Mo1 Nb1 S2 Se2, Te_S center (next to 1 Mo and 2 Nb) in a sheet, substitution level 1/12 by r2SCAN -> lattice parameter along the a axis 3.358 Å, unit-cell edge length b 5.820 Å, separation of the outermost nuclei along the surface normal 3.719 Å, average of the 3 shortest interatomic distances from the doping site 2.784 Å, relative change in area per atom 0.554 %
SrPF in Cmcm by r2SCAN -> lattice parameter along the a axis 4.191 Å, unit-cell edge length b 13.92 Å, lattice parameter c 3.943 Å, density 3.973 g cm⁻³, average nearest-neighbour interatomic distance 2.403 Å, avg. distance from P to its 2 NNs 2.264 Å
Al3 Ga3 N7 Sc1 in R3m, C_N center (site 4 of 7), x_C = 14.3% by r2SCAN -> lattice parameter along the a axis 2.964 Å, lattice parameter c 51.67 Å, average of the 6 shortest interatomic distances from the doping site 2.205 Å, change in average atomic volume 1.942 %
Co7 Fe1 Ni4 in Cm by PBEsol -> lattice parameter along the a axis 12.78 Å, unit-cell edge length b 2.454 Å, lattice parameter c 8.014 Å
Ca1 Ge1 Zn1 in P6₃/mmc, Ni_Zn center, substitution level 1/8 by r2SCAN -> lattice parameter along the a axis 4.208 Å, lattice parameter c 8.429 Å, average of the 3 shortest interatomic distances from the doping site 2.339 Å, change in average atomic volume -0.358 %
Ba1 Cu2 Sr3 in C2/m, Zn_Cu center (site 2 of 2), substitution level 1/12 by r2SCAN -> lattice parameter along the a axis 19.40 Å, unit-cell edge length b 4.397 Å, lattice parameter c 14.13 Å, average of the 2 shortest interatomic distances from the doping site 2.510 Å, change in average atomic volume 0.393 %
lead monoxide in P4/nmm, Ta_Pb center, x_Ta = 25% by rVV10 -> lattice parameter along the a axis 4.027 Å, lattice parameter c 4.849 Å, average of the 4 shortest interatomic distances from the doping site 1.973 Å, change in average atomic volume -5.395 %
Ga1 La2 Si5 in Amm2 by r2SCAN (remark: doubtful: the k-mesh, or the interpolation on it, may be too coarse) -> lattice parameter along the a axis 4.613 Å, unit-cell edge length b 6.360 Å, lattice parameter c 11.05 Å
Al2 As1 In4 N5 in Cm, Zn_Al center (4-fold site), substitution level 1/6 by r2SCAN -> lattice parameter along the a axis 13.41 Å, unit-cell edge length b 3.409 Å, lattice parameter c 8.408 Å, average of the 4 shortest interatomic distances from the doping site 2.078 Å, change in average atomic volume 0.335 %
Al4 Co5 Nb1 in P4/mmm by r2SCAN -> lattice parameter along the a axis 2.793 Å, lattice parameter c 15.08 Å
Cu1 Fe2 Sc5 in Fmmm, Li_Cu center, substitution level 1/4 by r2SCAN -> lattice parameter along the a axis 9.562 Å, unit-cell edge length b 9.569 Å, lattice parameter c 13.28 Å, average of the 8 shortest interatomic distances from the doping site 3.012 Å, change in average atomic volume 1.715 %
Co1 Ir1 V1 in P6₃/mmc by r2SCAN -> lattice parameter along the a axis 4.038 Å, lattice parameter c 5.224 Å